Simulation summary

Compound & Space group & System & Method & Remark & Electron affinity (EA) [eV] & lab value \\
\hline
Gd2S3-type Sc2O3 & Pnma & (100) surface, 11.2 Å film & mBEEF & - & 3.78 & - \\
tetragonal magnesium fluoride & - & (110) slab, 13.1-Å-thick slab & r²SCAN & - & 2.42 & - \\
CsF$_2$ (cesium fluoride) & I4/mmm & (001) slab, 14.2-Å-thick slab & HSE06 & - & 6.96 & - \\
chromic oxide & Immm & (010) slab, 7.7-Å-thick slab & PBEsol & not the ground state & 3.87 & Cr2O3 (R-3c): electron affinity 3.93 eV \\
Cu$_2$CaGeS$_4$ & I$\bar{4}$2m & (100) slab, 11.6-Å-thick slab & r2SCAN+rVV10 & - & 3.56 & - \\
strontium chromate & I4$_1$/a & (001) slab, 6.1-Å-thick slab & r2SCAN+rVV10 & - & 4.36 & - \\
BiCaBS$_4$ & C2/m & freestanding sheet, thickness of 2 layers & TASK & - & 3.22 & - \\
MgSn$_3$O$_4$ (magnesium tin oxide) & - & neutral magnesium vacancy in a sheet, supercell of 32 atoms & LAK & doubtful & 4.35 & - \\
K$_2$CaBr$_4$ (potassium calcium bromide) & C2/m & (100) slab, 18.3-Å-thick slab & N12-SX & - & 1.39 & - \\
rhodium tribromide & - & sulfur substitutional on bromine in a sheet, substitution level 1/24 & HISS & doubtful & 5.11 & - \\
WC-type ZrSe & - & (11$\bar{2}$0) slab, 21.2-Å-thick slab & HSE06 & - & 3.21 & - \\
SnMgAt$_4$ & C2/m & freestanding sheet, thickness of 2 layers & vdW-DF-cx & - & 3.63 & - \\
SrLaCuTe3 & P21/m & (010) surface, 8.7 Å film & r2SCAN+D3(BJ)-ATM & - & 3.18 & - \\
Sn$_3$Ge$_2$Se$_{10}$ & C2/m & freestanding sheet, thickness of 2 layers & rVV10 & - & 5.86 & - \\
Be$_2$ZnSe$_3$ (beryllium zinc selenide) & Cc & (010) slab, 16.9-Å-thick slab & LDA & - & 3.42 & - \\
LaSrAsS & R3m & (11$\bar{2}$0) slab, 6.5-Å-thick slab & r²SCAN & - & 2.87 & - \\